First-principles data

hybrid DFT (HSE06) gives the phosphorus-beryllium pair (P(N)–Be(i)) in gallium mononitride (charge +1, spin 1/2, about Cs symmetry, nucleus: Be with 2 N at 1.73 Å, 1 P at 2.09 Å and 5 Ga at 2.23 to 2.42 Å, part of the defect and with the most spin) (remark: this charge is never the stable one) a smallest in absolute value of the three ⁹Be principal hyperfine couplings of -70 MHz, a ⁹Be hyperfine tensor principal value intermediate in absolute size of -70 MHz and a largest in absolute value of the three ⁹Be principal hyperfine couplings of -83.9 MHz. hybrid DFT (HSE06) predicts that the beryllium-carbon pair (Be(Al)–C(N)) in aluminium nitride (charge +1, spin 1/2, about Cs symmetry, nucleus: Be with 3 N at 1.68 to 1.71 Å and 1 C at 1.85 Å, part of the defect, 1.85 Å from the atom with the most spin) (remark: this charge is never the stable one) has a smallest in absolute value of the three ⁹Be principal hyperfine couplings of 0.26 MHz, a ⁹Be hyperfine tensor principal value intermediate in absolute size of 2.13 MHz and a largest in absolute value of the three ⁹Be principal hyperfine couplings of 2.27 MHz.